{"formula": "3-atom Mo cluster on bare hexagonal La2O3(0001)", "case": "most favorable adsorption geometry found, cluster unreacted with the surface", "xc": "r2SCAN+rVV10", "remark": "this method missed its lab check", "binding energy per atom relative to isolated adatoms (positive = bound) [eV]": 2.14, "energy to remove one atom from the cluster as an isolated adatom [eV]": 3.14, "energy per metal atom referenced to the bulk phase of the metal [eV]": 3.04, "cluster binding energy per atom with respect to atoms in vacuum (> 0 if bound) [eV]": 2.95}
{"formula": "a 3-atom Sn cluster on Ir(111)", "case": "lowest form found, unreacted with the surface", "xc": "GGA-PBEsol", "remark": "the same calculation in r2SCAN+rVV10 missed its lab check", "binding energy per atom relative to isolated adatoms (positive = bound) [eV]": 0.06, "energy to remove one atom from the cluster as an isolated adatom [eV]": 0.07}